Calculated properties

formula & system & theory & remark & energy change of the surface reaction, each species adsorbed on its own [eV] \\
\hline
Si$_{2}$H$_{6}$(a) → SiH$_{3}$SiH$_{2}$(a) + H(a) on Rh(211) precovered with 1.7 hexafluoroacetylacetonato ligands/nm² & 1.78 nm² cell, hfac: hexafluoroacetylacetonate & optB88-vdW//rev-vdW-DF2 & not checked against measurements; an adsorbed state may be short-lived; only a state on top of the layer, and a chemisorbed one may have been missed; it may split as it lands; the layer rearranges into a higher form than its reference, and a lower one may exist; an adsorbate has partly split; the layer has a lower arrangement that the search missed; the search may have missed a lower arrangement of the layer & -2.66 \\
reaction Ni(CH3N(CH3)CH2C(CH3)O)(dmap)* → Ni(dmap)* + CH3N(CH3)CH2C(CH3)O* on Al-terminated NiAl(100) & dmap: 1-dimethylamino-2-propoxide & rev-vdW-DF2 & this method puts whole depositions too far uphill; close to its periodic image, so may depend on the cell's size & -1.12 \\